Simulation summary

formula  system  functional  remark  ZPE-uncorrected reaction energy (electronic energies only) [eV]  reaction free energy at 200 °C with each gas at 1 bar [eV]  reaction free energy at 300 °C with each gas at 1 bar [eV]  reaction free energy at 400 °C with each gas at 1 bar [eV]
reaction Rh(hfac)(CO)2(g) + 2 CH3OH(g) → Rh(s) + 3/2 C2H2(g) + 6 CO(g) + 6 HF(g)  hfac: hexafluoroacetylacetonate  RPBE//rev-vdW-DF2  this method missed its lab check, putting depositions too far uphill  5.00  -3.39  -4.97  -6.54
reaction IrCl(CO)3(g) + SiHCl3(g) + 3/2 H2(g) → IrSi(s) + 3 CO(g) + 4 HCl(g)  -  rev-vdW-DF2  this method missed its lab check, putting depositions too far uphill  2.83  0.37  -0.11  -0.58
the reaction 2/3 AlH3(N(CH3)3)(g) + 1/2 [NiCl2]2(g) → Ni(s) + 2/3 AlCl3(g) + 2/3 N(CH3)3(g) + H2(g)  -  optB88-vdW//rev-vdW-DF2  this method missed its lab check, putting depositions too far uphill  -2.79  -3.35  -3.45  -3.56
the reaction 9/2 Mo3Si(s) + Mo(CO)6(g) → 1/2 Mo5Si3(s) + 6 Mo2C(s) + 3 SiO2(s)  -  rev-vdW-DF2  this method missed its lab check, putting depositions too far uphill  -16.12  -14.36  -13.98  -13.60